Calculated properties

| compound | symmetry | system | method | energy quantum of the softest of the three localised boron vibrations with the host held fixed [meV] | energy quantum of the second-highest of the three localised boron vibrations with the host held fixed [meV] | energy of the highest of the three local vibrational modes of B in a frozen host lattice [meV] |
|---|---|---|---|---|---|---|
| cobalt metal | Fm3̄m | B trapped at a vacancy, FM, B coordinated by 12 Co | RPBE | 13 | 13 | 13 |